Computed values

rock salt rubidium hydride, (110) surface, 12.6 Å film by PBE → VBM depth below vacuum 3.17 eV
AuI [P42/ncm], sheet, 3 layers by rVV10 → VBM depth below vacuum 4.89 eV
ordered In0.5Ga0.5S0.5Se0.5, sheet by PBEsol → VBM depth below vacuum 5.84 eV
HfZrO4 [Pmmn], (100) surface, 7.2 Å film by PBE → VBM depth below vacuum 5.95 eV
ZnSnO3 (zinc metastannate) [C2/m, No. 12], (001) surface, 5.8 Å film by PBE → VBM depth below vacuum 7.58 eV
AlN [Fm-3m], (001) surface, 6.1 Å film by PBE → VBM depth below vacuum 4.85 eV [observed: AlN (P63mc): ionisation energy 9.5 eV (air-exposed epitaxial film, unchanged after sputter and anneal, synchrotron ARUPS)]
YScO3 [R3c], (11-20) surface, 8.3 Å film by PBEsol → VBM depth below vacuum 5.94 eV
WS3 (tungsten trisulfide) [P4/ncc, No. 130], sheet, 1 layer by LDA → VBM depth below vacuum 6.01 eV
Rb2SnF6 (rubidium hexafluorostannate) [P-3m1, No. 164], (10-10) surface, 10.7 Å film by HSE06 → VBM depth below vacuum 9.14 eV
CdHgZnTe3 [Imm2, No. 44], (100) surface, 6.7 Å film by HSE06@PBE → VBM depth below vacuum 5.49 eV
Li2GeWO6 [R-3, No. 148], (11-20) surface, 7.6 Å film by PBE → VBM depth below vacuum 7.31 eV
Bi3SbTe6 [Cm], sheet, 1 layer by PBE+D3(BJ) → VBM depth below vacuum 5.23 eV